First-principles data

clean monoclinic ZrO<sub>2</sub>(-111) slab, surface Zr atom (bonded to 6 O, and to N of the adsorbate; 0.9 Å below the adsorbate-free surface's top heavy atom; one of 3 alike) beside reacted Zr(NMe2)4 (split into C6H18N3Zr (on O and Zr) and C2H6N (on Zr)), surface coverage 0.75 nm⁻² by r2SCAN on r2SCAN+rVV10 geometries (remark: other products may be lower) => net Bader charge of the zirconium atom in the ground state 2.61 e, q<sub>Bader</sub>(Zr) with the core hole (hole charge included) 2.63 e, highest minus lowest initial-state Zr 3d5/2 core-level shift (CLS) among like atoms 0.25 eV